| formula | symmetry | case | method | remark | result |
|---|---|---|---|---|---|
| orthorhombic Hf₂ZrRhAu₂Al₃ | #38 | neutral Hf-on-Al antisite (site 2 of 2), 36 atoms/cell | r2SCAN+SOC | - | density of states within about 0.4 eV of the Fermi energy 0.447 states/eV per atom |
| monoclinic SrGeN₂ (001) | #14 | film thickness 5.2 Å | DFT-r2SCAN | - | CBM depth below vacuum 1.74 eV |
| orthorhombic barium vanadium sulfide (BaVS₃) | #36 | - | DFT-PBEsol | - | density of states within about 0.2 eV of the Fermi energy 0.587 states/eV per atom; spin polarization ratio near the Fermi energy 77.39 %; maximum local spin moment 0.481 μB |
| MnBiO4 | Cmmm | (010) surface, 13.5 Å film | DFT-HSE06 | - | total magnetic moment per atom 0.50 μ_B/atom |
| In2Al3Sb5 | Imm2 | (100) surface, 8.9 Å film | DFT-HSE06 | - | calculated lowest direct band-gap energy E_dir 1.407 eV |
| cubic manganese oxide (MnO₂) | #227 | (001) facet, film thickness 4.0 Å | PET-OMat-S (machine-learned potential) | not the ground state | specific surface energy 0.97 J/m2 |
| hexagonal cadmium oxide (CdO) | #194 | (101̄1) facet, film thickness 8.2 Å | sX-LDA | doubtful: this k-mesh is coarse for a metal | VBM depth below vacuum 6.99 eV |
| La2Cu2O5 | C2/m | (100) surface, 12.2 Å film | SevenNet-0 (machine-learned potential) | - | specific surface energy 0.47 J/m2 |
| tetragonal potassium nickel fluoride (K₃Ni₂F₇) | #139 | Se atom occupying a F lattice site (site 3 of 3), 1-in-14 replacement | DFT-PBEsol | not the ground state | total magnetic moment per cell 7 μB; maximum local spin moment 1.655 μB |
| orthorhombic tin germanide (SnGe₅) | #25 | - | DFT (LDA) | - | density of states within about 0.4 eV of the Fermi energy 0.049 states/eV per atom |
| LiDySe2 | R-3m | neutral Li vacancy, 28-atom cell, from the pure elements | PET-OMat-S (machine-learned potential) | - | defect formation enthalpy ΔH_f 2.59 eV |
| Nb3Rh | Pm-3n | Cu substituting for Rh, 1 in 8 | DFT-r2SCAN | - | a 5.143 angstrom; mean dopant–neighbour distance over the 12 closest atoms 2.865 angstrom; change in average atomic volume -0.333 % |
| B2 VRu | #221 | - | r2SCAN+rVV10 | - | density of states within about 0.4 eV of the Fermi energy 1.524 states/eV per atom |
| monoclinic lanthanum hafnium oxide (La₂HfO₅) | #15 | Cl atom occupying an O lattice site (site 1 of 3), 10% Cl-doped | HSEsol | - | calculated largest spacing between adjacent energy levels near the Fermi level 2.854 eV; calculated energy of the lowest unoccupied state relative to the highest occupied state 1.159 eV; total magnetic moment per cell 1 μB; maximum local spin moment 0.077 μB |
| famatinite Cu₃SbS₄ | - | P atom occupying a Sb lattice site, 1-in-4 replacement | DFT-PBEsol | - | substitution energy E_sub -0.19 eV |
| monoclinic TiSiO₄ (010) | #14 | film thickness 8.8 Å | DFT-r2SCAN | - | specific surface energy 0.94 J/m2 |
| Ta2Nb2CrN5 | I4mm | (110) surface, 6.5 Å film | BEEF-vdW | not the ground state; doubtful: the cell's symmetry or starting geometry may have kept it from a lower structure | work function Φ 3.27 eV |
| Ti5NbRu6 | Immm | - | r2SCAN+SOC | doubtful: it includes the strain energy of another functional's geometry | ΔH_f -0.75 eV atom⁻¹ |
| trigonal La₂Ag₂SiSn | #156 | - | DFT-PBEsol | - | calculated energy gap 0.00 eV |
| monoclinic Y₆C₂N | #12 | neutral missing Y atom (next to 3 C), 36-atom simulation cell, with respect to the elemental phases | DFT-r2SCAN | - | defect formation enthalpy ΔH_f 3.54 eV |
| orthorhombic titanium nickel silicide (Ti₂Ni₃Si₄) | #64 | (110) facet, film thickness 9.4 Å | r2SCAN+rVV10 | - | density of states within about 0.2 eV of the Fermi energy 0.416 states/eV per atom |
| orthorhombic Pb₂SeTe | #59 | neutral interstitial Pb, 32-atom simulation cell, with respect to the elemental phases | vdW-DF3-opt1 | doubtful: it includes the strain energy of another functional's geometry | defect formation enthalpy ΔH_f 1.68 eV |
| monoclinic Co₂Ni₈Zn intermetallic | #12 | - | DFT-PBEsol | - | V/N 10.6 A^3/atom |
| Ti2I5Br | Amm2 | - | rev-vdW-DF2 | - | density of states within about 0.4 eV of the Fermi energy 0.870 states/eV per atom |